HSE06+SOC run on CaTe2 (I4/mcm, tetragonal) finished: intrinsic thermopower at 300 K = 39 uV/K
HSE06+SOC run on Ag3InAl2Se6 (I-4) finished: intrinsic thermopower at 900 K = -822 uV/K
HSE06+SOC run on Cu2CdGeSe2S2 (Fmm2) finished: intrinsic thermopower at 600 K = -668 uV/K, intrinsic thermopower at 900 K = -433 uV/K
HSE06+SOC run on Bi3AsSe3 (P21/m, monoclinic) finished: intrinsic thermopower at 900 K = -44 uV/K